DFT results

- bare Co(0001), Cl atom (in Cl4W; bonded to W, and to Co of the surface; one of 2 alike) of reacted WCl6 (split into Cl4W (on Co) and 2 × Cl (on Co)), coverage 1.19 per nm²: r2SCAN on r2SCAN+rVV10 geometries (remark: other products may be lower) ground-state partial charge on Cl from Bader analysis -0.54 e, Bader atomic charge q(Cl) in the core-hole final state, hole charge counted -0.01 e, screening electrons gained by the adsorbate with the core hole (Bader count, which overstates charge transfer) 0.82
- reaction Ni(dmap)* → Ni* + dmap* on Al-terminated Ni2Al3(10-11), dmap: 1-dimethylamino-2-propoxide: harmonic transition-state theory on RPBE//rev-vdW-DF2 (remark: an earlier saddle may be higher) log10 kf(200 °C) in s⁻¹ 2.4, log10 kf(300 °C) in s⁻¹ 4.2, log10 kf(400 °C) in s⁻¹ 5.4, log10 of the reverse reaction rate per site in s⁻¹ at unit coverages and 300 °C 6.7
- amorphous InGaZnO_x (In/Ga/Zn molar ratio 2/3/1), In atom (bonded to 6 O at 2.20 to 2.34 Å), defect-free, quenched sample 7: HSE06 on r2SCAN geometries (remark: such values missed their lab check, which had only other elements; a learned potential made the glass; the sign means little, as η is near 1) indium-115 quadrupolar coupling C_Q -161 MHz
- wurtzite GaN in P6₃mc, No. 186, Sc–vacancy defect pair (Sc_Ga–Va_N), charge +2, spin 1/2, about Cs symmetry, nucleus: Ga with 3 N at 1.88 to 1.90 Å, 3.34 Å from the atom with the most spin, mean of 2 alike: r2SCAN on HSE06 geometries (remark: the isotropic part lacks core polarization; in a test radical the isotropic part was over 25% off the all-electron value) gallium-69 contact hyperfine constant 30.0 MHz, ⁶⁹Ga anisotropic hyperfine parameter b (A∥ = a + 2b) 28.3 MHz
- amorphous In-Zn oxide (In:Zn = 5:1), In atom (bonded to 6 O at 2.04 to 2.44 Å), defect-free, quenched sample 7: DFT-r2SCAN (remark: such values missed their lab check, which had only other elements; a learned potential made the glass) indium-115 quadrupolar coupling C_Q -367 MHz, asymmetry parameter η of the electric field gradient tensor 0.61
- Ge dangling bond with mixed back-bonding (two Si, one Ge) near SiO₂-covered relaxed Si₀.₂₅Ge₀.₇₅(001), 1.4 Å into the Si0.25Ge0.75 from interface 1, total charge 0, reaction: Ge• + NH3 → Ge-NH2 + H: r2SCAN+rVV10 (remark: one path at one site in one model; the released atom ends up bonded, not free; an end point may not be fully relaxed; the products have a lower arrangement; not checked against measurements) energy of the transition state relative to the final state 0.70 eV
- chlorinated α-Al₂O₃(0001) (5.1 nm⁻² terminal Cl, 5.1 nm⁻² bridging OH), reaction O-H* + SiH2Cl2 → O-SiH2Cl* + HCl (first ligand exchange), 1.37 nm² cell: rev-vdW-DF2//r2SCAN+rVV10 (remark: r2SCAN+rVV10 missed its lab check on barriers) ΔE‡ relative to the adsorbed reactants 1.95 eV, transition-state energy relative to the separated reactants 1.72 eV, reverse reaction barrier, measured from an intermediate 0.38 eV, overall ΔE‡ including the desorption step (greatest rise from any state to any that follows it) 1.95 eV
- clean Si(100)-p(2×2) with buckled dimers, C atom (in CH3; bonded to 3 H, and to Si of the surface) of reacted Pt(MeCp)Me3 (split into C8H13Pt (on Si) and CH3 (on Si)), coverage 0.85 per nm²: HSE06 ΔSCF on r2SCAN+rVV10 geometries (remark: not checked against measurements; other products may be lower) core-level C 1s binding-energy shift (relative to C bonded to 3 H and Pt in gaseous Pt(MeCp)Me3) -0.20 eV
- reaction intermediate (RhCl(CO)₂ + GeH₂ → Rh(GeH₂Cl)(CO)₂, insertion, gas phase), singlet, with both the old and the new bonds, off the path: PBE0-D3(BJ)//ωB97X-D3(BJ) (remark: not checked against measurements) enthalpy relative to the separated reactants at 298 K -222.1 kJ/mol
- bare w-ZnO(101̄0), Cl atom (in ClF2; bonded to 2 F, and to O of the surface) of reacted ClF3 (split into ClF2 (on O and Zn) and F (on Zn)), coverage 0.75 per nm²: r2SCAN on r2SCAN+rVV10 geometries (remark: other products may be lower; less sure, as electrons probably drifted into a level that the hole pulls down) Bader atomic charge q(Cl) in the core-hole final state, hole charge counted 0.99 e, screening electrons gained by the adsorbate with the core hole (Bader count, which overstates charge transfer) 1.08
- α-cristobalite SiO₂(101) surface with 4.9 single silanol groups per nm², band of the O-H stretch of weakly hydrogen-bonded OH bonded to Al and Si (one mode per cell) at the reacting site after the step O-SiMe3* + AlMe2(OiPr) → O-AlMe(OiPr)* + SiMe4 (earlier: SiMe3(NMe2) binds at O-H and loses NMe2 as HNMe2), 1.6 nm² cell: rev-vdW-DF2 (remark: the product may have lower forms) average length of the stretching bonds 0.987 Å
- RuTi in Pm-3m, Ir migration by the vacancy mechanism, on Ru's site, paired with a vacancy of Ru: RPBE on r2SCAN geometries (remark: not checked against measurements; an upper bound; activation energies built on it missed their lab check) migration energy for three-dimensional diffusion 4.36 eV, peak energy of the highest impurity–vacancy exchange step, measured from the most strongly bound impurity–vacancy pair 3.72 eV
- one NO molecule on free-standing monolayer h-BN with a ten-atom hole (two fused rings) whose 8 rim atoms each carry one H, the relaxed defect's two sides differ, and one is called the upper: HSE06-D3(BJ) on r2SCAN+rVV10 geometries (remark: r2SCAN+rVV10 missed its lab check on the few such cases measured) adsorption energy (in its physisorption well on the way out below, negative if bound) -0.140 eV, adsorption energy (in its physisorption well on the upper side on the way in, negative if bound) -0.119 eV
- amorphous InGaZnO_x (In/Ga/Zn molar ratio 3/2/1), Ga atom (neighbours O at 1.82, 1.82, 1.85 and 1.87 Å; nearest metal Ga at 3.15 Å), defect-free, quenched sample 6: LAK ΔSCF on r2SCAN geometries (remark: not checked against measurements; a learned potential made the glass) ΔBE(Ga 2p) relative to the Ga mean in the defect-free film -0.24 eV
- amorphous oxide of Ga and Zn in the atomic ratio 2:1, Ga atom (bonded to 5 O; to 4 O without the defect; 3.39 Å from the defect) at an O vacancy (charge +2; the missing O was bonded to 2 Ga and 1 Zn; nearest metals Ga at 2.3 Å, Ga at 2.5 Å, Ga at 2.6 Å, Zn at 3.1 Å and Ga at 3.4 Å): DFT-r2SCAN (remark: not checked against measurements; a learned potential made the glass; without the cell's charged background, about 0.2 eV higher per unit of positive charge; with the core hole its sign may differ) Ga 1s binding energy shift in the initial-state approximation, relative to the Ga mean in the pristine film 0.16 eV, Ga 1s BE shift (initial state only, same atom, defective minus pristine) 0.03 eV
- amorphous InGaZnO_x (In/Ga/Zn molar ratio 3/1/1), In atom (bonded to 5 O at 2.08 to 2.30 Å), defect-free, quenched sample 8: DFT-r2SCAN (remark: such values missed their lab check, which had only other elements; a learned potential made the glass) indium-115 quadrupolar coupling C_Q -246 MHz, asymmetry parameter η of the electric field gradient tensor 0.45